compound	space group	case	theory	valence band maximum below the vacuum level [eV]
lithium metasilicate	Cmc2_1, No. 36	(110) surface, 4.7 Å film	DFT (PBEsol)	5.65
Zr3TiS8	-	two-dimensional (2D) nanosheet	BEEF-vdW	6.67
Sc6ReO12	R-3, No. 148	(11-20) surface, 9.2 Å film	DFT (PBEsol)	2.59
Ti2PdS6	P-1, No. 2	two-dimensional (2D) nanosheet, 3 layers	MS-B86bl	5.53
Pb3Zn2S5	C2/m	(010) surface, 6.1 Å film	r2SCAN meta-GGA	5.15
Ca2AsI	R-3m	(11-20) surface, 8.7 Å film	r2SCAN+rVV10	3.98
Cs2MnBr6	-	film, in (111) orientation,, about 12 Å thick (on the ordered crystal's own axes), with Tl for the outermost Cs	r2SCAN meta-GGA	6.86
LiInI4O12	P-1	sheet, 2 layers	optB88-vdW	7.15
copper aluminum diselenide	R3m, No. 160	(11-20) surface, 11.9 Å film	DFT (PBEsol)	4.88
SbGaS2Te	Cc, No. 9	(010) surface, 13.9 Å film	HISS	5.86
Cd5SeTe4	Imm2, No. 44	(010) surface, 11.3 Å film	PBEsol+D3	5.25
HgZnS2	Pmn2_1, No. 31	(100) surface, 9.8 Å film	DFT-LDA	6.01